First-principles data

Within r2SCAN on HSE06 geometries, Fe on Ga's site next to Zn on Ga's site in β-Ga2O3 (space group C2/m) (charge +1, spin 3/2, on the Ga site with 4 O at a mean 1.84 Å and the Ga site with 6 O at a mean 2.00 Å, about C1 symmetry, nucleus: Zn with 4 O at 1.88 to 2.07 Å, part of the defect, 3.43 Å from the atom with the most spin) (remark: the ground state is unsure; the isotropic part lacks core polarization) is found to have an isotropic part of the zinc-67 hyperfine coupling of -1.72 MHz and an axial component (A∥ − A_iso)/2 of the ⁶⁷Zn hyperfine tensor of 0.77 MHz.
The complex formed by silver replacing zinc and the oxygen vacancy (Ag_Zn–V_O) in ZnO (charge +2, spin 1/2, about Cs symmetry, nucleus: Zn with 4 O at 1.95 to 2.00 Å, 3.07 Å from the atom with the most spin, mean of 2 alike) was studied in DD-PBE0 on HSE06 geometries (remark: the isotropic part lacks core polarization), where its isotropic part of the zinc-67 hyperfine coupling equals -5.92 MHz and its axial component (A∥ − A_iso)/2 of the ⁶⁷Zn hyperfine tensor equals 0.88 MHz.
Within PBEsol on HSE06 geometries, tungsten replacing gallium (W_Ga) in InGaZnO4 (space group P2/m, no. 10) (Ga and Zn ordered in rows, charge +1, spin 1, about Cs symmetry, nucleus: Zn with 4 O at 1.95 to 2.03 Å, 3.24 Å from the atom with the most spin, mean of 2 alike) (remark: the isotropic part lacks core polarization) is found to have an isotropic part of the zinc-67 hyperfine coupling of 9.56 MHz and an axial component (A∥ − A_iso)/2 of the ⁶⁷Zn hyperfine tensor of 0.12 MHz.
The complex formed by antimony replacing tin and zinc replacing tin (Sb_Sn–Zn_Sn) in rutile SnO2 (charge 0, spin 1/2, about Cs symmetry, nucleus: Zn with 6 O at 2.05 to 2.27 Å, part of the defect, 2.27 Å from the atom with the most spin) was studied in r2SCAN on HSE06 geometries (remark: the isotropic part lacks core polarization), where its isotropic part of the zinc-67 hyperfine coupling equals -5.62 MHz and its axial component (A∥ − A_iso)/2 of the ⁶⁷Zn hyperfine tensor equals -0.16 MHz.
Within r2SCAN on HSE06 geometries, Hf on In's site next to Zn on In's site in bixbyite In2O3 (space group Ia-3) (charge +1, spin 1/2, on the In site with 6 O at a mean 2.19 Å and the In site with 6 O at a mean 2.19 Å, about C1 symmetry, nucleus: Zn with 6 O at 2.06 to 2.31 Å, part of the defect, 2.08 Å from the atom with the most spin) (remark: a lower, rearranged state exists; the isotropic part lacks core polarization) is found to have an isotropic part of the zinc-67 hyperfine coupling of -52.4 MHz and an axial component (A∥ − A_iso)/2 of the ⁶⁷Zn hyperfine tensor of -6.72 MHz.
Within DD-PBE0 on HSE06 geometries, the complex formed by calcium replacing aluminum and zinc replacing aluminum (Ca_Al–Zn_Al) in AlN (charge +1, spin 3/2, about Cs symmetry, nucleus: Zn with 4 N at 1.97 to 2.07 Å, part of the defect, 3.96 Å from the atom with the most spin) (remark: a state with opposed spins is lower; the ground state is unsure; the isotropic part lacks core polarization) is found to have an isotropic part of the zinc-67 hyperfine coupling of -13.1 MHz and an axial component (A∥ − A_iso)/2 of the ⁶⁷Zn hyperfine tensor of 2.13 MHz.